DFT results

Crystal	Case	Functional	Remark	Result
hydroxyl-covered monoclinic HfO2(-111) with OH densities of 2.3 nm⁻² (terminal) and 2.3 nm⁻² (bridging)	surface Hf atom (bonded to 6 O, and to N of the adsorbate; 1.8 Å below the adsorbate-free surface's top heavy atom) beside intact adsorbed BuNH2, coverage = 0.76/nm2	r²SCAN ΔSCF on r²SCAN+rVV10 geometries	its lab check passed, but had no case like this; less sure for a transition metal in a compound	ΔE_B(Hf 4f7/2) relative to the substrate line 0.07 eV; Hf 4f7/2 initial-state shift vs. the substrate line 0.02 eV; final-state component of the Hf 4f7/2 CLS (referenced to the substrate line) 0.05 eV
amorphous SiO2 with 4.1 OH groups/nm²	Hf atom (in a molecule with no bond to the surface; bonded to 3 N and 5 C) of intact adsorbed HfCp(NMe2)3, coverage = 0.69/nm2	r²SCAN ΔSCF on r²SCAN+rVV10 geometries	not checked against measurements; one small patch, and a learned potential made the glass; the surface is metastable, as it has a lower form; at best metastable, as a reacted form is lower; less sure for a transition metal in a compound	core-level shift (CLS) of Hf 4f7/2 referenced to Hf with 3 N and 5 C bonded neighbors in the isolated HfCp(NMe2)3 molecule 0.89 eV; initial-state part of the Hf 4f7/2 shift (relative to Hf bonded to 3 N and 5 C in gaseous HfCp(NMe2)3) 1.44 eV; final-state (screening) part of the Hf 4f7/2 shift (relative to Hf bonded to 3 N and 5 C in gaseous HfCp(NMe2)3) -0.55 eV
β-Si3N4(0001) surface with 6.0 NH2 and 6.0 NH groups per nm²	Hf atom (in C12H30HfN3; bonded to 3 N, and to 2 N of the surface) of the adsorbed product of the step N-H* + Hf(NEt2)4 → N-Hf(NEt2)3* + HNEt2, coverage = 0.67/nm2	HSE06 ΔSCF on r²SCAN+rVV10 geometries	not checked against measurements; the product may have lower forms; less sure for a transition metal in a compound	core-level Hf 4f7/2 binding-energy shift (relative to Hf bonded to 4 N in gaseous Hf(NEt2)4) -0.73 eV